DFT results

## PtSnTiS6 in Cm, point defect Va_{S}^{0} (next to 2 Pt and 1 Ti), 27-atom cell
r²SCAN+rVV10 results
mean outward NN displacement Δr around the defect: 0.146 Å
maximum change in position of a host atom: 0.429 Å

## HfH2Se2 in C2/m, (110) face, 13.2 Å film
DFT (r2SCAN) results
calculated minimum vertical band gap: 1.457 eV